Computed values

At the HSE12s level, a (110)-oriented surface of monoclinic V2Ti3N4 (C2/m) (11.1 Å slab) shows a work function φ of 3.94 eV.
According to PBEsol+D3(BJ), a (110)-oriented surface of tetragonal In2PAs (P4/mmm) (5.6 Å slab) (remark: doubtful) has a work function φ of 4.99 eV.
According to WC, a (11-20)-oriented surface of rhombohedral Cu2Ni2Ru (R-3m) (8.9 Å slab) has a work function φ of 4.37 eV.
At the r2SCAN meta-GGA level, a (001)-oriented surface of orthorhombic Ni2Mo (Cmcm) (6.2 Å slab) shows a work function φ of 4.93 eV.
At the rSCAN level, a Ga substitutional on Sn in a sheet of SnZrSe4 (x_Ga = 25%) shows a work function φ of 6.39 eV.
At the HSE06 hybrid DFT level, a (110) film of V5Cr3 (about 8 Å thick, with Mo for the outermost Cr) shows a work function φ of 5.03 eV.
At the HSE06 hybrid DFT level, a slab cut parallel to the (100) plane of CuPd2Hf (t_film ≈ 8 Å, surface ∥ parent {110}_tet, Ni replacing the outermost Cu) shows a work function φ of 4.16 eV.
According to GGA-PBEsol, the (001) surface of ScPdSi (Pnma) (14.9 Å film) has a work function φ of 3.48 eV.
According to DFT-LDA, the (010) surface of PdCu4 (C2/m) (3.7 Å film) (remark: doubtful) has a work function φ of 5.15 eV.
According to HSE06 hybrid DFT, a (10-11)-oriented surface of hexagonal FeGe (4.8 Å slab) has a work function φ of 4.80 eV.
According to GGA-PBEsol, a (11-20)-oriented surface of trigonal AlCu3 (P3m1) (4.0 Å slab) has a work function φ of 4.61 eV.
According to GGA-PBEsol, a (110)-oriented surface of orthorhombic ScYGe2 (Pmc21) (9.4 Å slab) has a work function φ of 3.08 eV.